First-principles data

According to r2SCAN+SOC, the (100) surface of Ge2IrTi2 [P4/mnc] (6.4 Å film) has a calculated band gap of 0.0 eV.
At the DFT-HSE06 level, a neutral hydrogen interstitial defect (H_i) in Cd6HgTe7 [P1] (28-atom cell) shows a calculated largest E_g near the Fermi energy of 1.057 eV and a calculated energy of the lowest unoccupied state relative to the highest occupied state of 0.000 eV.
According to DFT-PBEsol, MgS2 [Pa-3] has a calculated lowest direct bandgap of 2.507 eV.
According to DFT-HSE06, AsLaPdRhSb [P4/nmm] has a N(E) within ~0.4 eV of E_F of 0.305 states/eV per atom.
According to DFT-PBEsol, the (101) surface of HfTaC2 [P4/nmm] (9.0 Å film) has a N(E) within ~0.2 eV of E_F of 0.235 states/eV per atom.
According to r2SCAN+D3(BJ)-ATM, the (001) surface of O4SeSr [Cmcm] (11.3 Å film) has a surface formation energy of 0.4 J m-2.
At the DFT-r2SCAN level, a neutral oxygen interstitial defect (O_i) in AcHLiSb [P3m1] (32-atom cell) shows a maximum atomic displacement in the host lattice of 0.938 Å.
According to r2SCAN+D4, an arsenic-for-sulfur substitution (As_S) (6-fold site) in CuInS3Sr [Cmcm] (1 in 18) (remark: doubtful) has a net μ_spin per cell of 1 μB.
According to optB88-vdW, the (0001) surface of Co2Sn3 [P63/mmc] (18.9 Å film) has a N(E) within ~0.2 eV of E_F of 0.730 states/eV per atom.
At the DFT-r2SCAN level, CSSc4Se2 [I-4m2] shows a volume per atom of 18 A^3/atom.
At the DFT-r2SCAN level, the (100) surface of Ag2CuSnSe4 [I-4] (5.9 Å film) shows an electron work function of 5.2 eV.
According to DFT-PBEsol, CdHgMg2Te6Zn2 [C2] has a hole effective mass (harmonic mean over directions) of 0.215 m_e, a Hill shear modulus of 15.11 GPa, an E_VRH of 40.50 GPa, a highest Γ-point phonon frequency of the simulation cell of 272.8 1/cm, an enthalpy of mixing ΔH_mix from the Imm2 end members MgHgZnTe3 and MgCdZnTe3 of 0.322 meV per atom and a polycrystalline Poisson's ratio ν (Hill average) of 0.340.
According to vdW-DF-cx, the (110) surface of GaNi2V [P4/mmm] (7.4 Å film) has a N(E) within ~0.2 eV of E_F of 0.857 states/eV per atom.
At the DFT (LDA) level, the (010) surface of Fe2GaMn [Immm] (6.0 Å film) (remark: doubtful: it includes the strain energy of another functional's geometry) shows a surface formation energy of 2.7 J m-2.
At the DFT-r2SCAN level, a neutral oxygen monovacancy (V_O) in AtNaO6Ra2 [Fm-3m] (30-atom cell, from the pure elements) shows an E_f of 2.0 eV.
According to vdW-DF-cx, MoS8TiV2 [Pmm2] has a N(E) within ~0.4 eV of E_F of 0.520 states/eV per atom, a spin polarization P close to the Fermi level of 15.39 % and a largest local spin magnetic moment μ_spin of 0.773 μB.
According to DFT-HSE06, the (100) surface of CrMoW [P4/nmm] (4.6 Å film) has a calculated band gap of 0.0 eV.
According to HSE03, La4Te3S [R-3m] has a N(E) within ~0.4 eV of E_F of 0.501 states/eV per atom.
At the rev-vdW-DF2 level, Ag2AlY3 [P4/mmm] shows a N(E) within ~0.4 eV of E_F of 0.781 states/eV per atom.
At the RPA@PBEsol level, S2Se2V3 [Cm] (remark: doubtful: it includes the strain energy of another functional's geometry) shows a formation energy per atom of -1.0 eV/atom.
According to DFT-r2SCAN, the (100) surface of TiV2WN2 [Imm2] (3.9 Å film) has a surface formation energy of 1.9 J m-2.
At the HSE12s level, the (010) surface of BiRuSb [P2_1/c] (13.6 Å film) shows a calculated band gap of 0.3 eV.
At the rVV10 level, a sheet of In2Po5 [C2/m] (2 layers) shows an electron affinity χ of 4.4 eV.
At the LAK level, a neutral platinum monovacancy (V_Pt) in BPt2 [Fddd] (24-atom cell) shows a N(E) within ~0.4 eV of E_F of 0.265 states/eV per atom.